With HSE, we obtain for orthorhombic Y$_{2}$S$_{3}$ [Pnma] a computed bandgap energy of 1.41 eV. When Y2S3 (monoclinic, P21/m) is measured, the band gap is 2.58 eV.
With r²SCAN, we obtain for hexagonal NiRhSi [P$\bar{6}$2m] a mass per unit volume of 8.77 g/cm³, an energy above the convex hull of competing phases of 37 meV per atom, an atomisation energy per atom of 5.59 eV per atom and an electronic density of states at the Fermi level N(E$_{F}$) of 0.45 per eV per atom.
With VASP (PBE+U), we obtain for Hg in a 800 nm thick Ga$_{13}$In$_{23}$N$_{36}$ layer doped to 4 × 10¹⁷ cm⁻³ a log10 of the nonradiative SRH lifetime of -9.52 s, an open-circuit voltage V$_{oc}$ of 0.830 V, a PV efficiency of 5.81 % and a log10 of the dark current density of -9.84 A/cm².
With GGA-PBEsol, we obtain for As, H and P on −0.8%-strained Si(111) at one-third monolayer each a grafting energy (ΔE$_{graft}$) of -0.167 eV per site.